[PBEsol] Ir₃MoNb₄ (space group I4/mmm): min. optical phonon freq. at Γ (imag. as negative) = -95.82 cm-1